clean (010) surface of β-Ga2O3, surface Ga atom (bonded to 4 O, and to Cl of the adsorbate; 0.3 Å below the adsorbate-free surface's top heavy atom) beside reacted ZrCl4 (split into Cl3Zr (on Ga and O) and Cl (on Ga)), at a coverage of 0.73/nm²
functional: PBEsol ΔSCF on r2SCAN+rVV10 geometries
remark: its lab check passed, but had no case like this; the surface is metastable, as it has a lower form; other products may be lower
core-level Ga 2p3/2 binding-energy shift (relative to the substrate's own line): 0.14 eV

bare GaN(10-10) surface, surface Ga atom (bonded to 3 N, and to O of the adsorbate; level with the adsorbate-free surface's top heavy atom; one of 2 alike) beside reacted HCOOH (split into CHO2 (on Ga) and H (on N)), at a coverage of 1.01/nm²
functional: HSE06 ΔSCF on r2SCAN+rVV10 geometries
remark: its lab check passed, but had no case like this; other products may be lower
core-level Ga 2p3/2 binding-energy shift (relative to the substrate's own line): 0.28 eV